{"compound": "SiTe3", "space_group": "No. 123", "method": "DFT (PBEsol)", "lowest optical phonon frequency at Γ (imaginary shown as negative) [cm⁻¹]": -140.1}
{"compound": "Cd7HgS6Se2", "space_group": "P3m1", "method": "hybrid DFT (HSE06)", "formation energy per atom [eV/atom]": -0.68}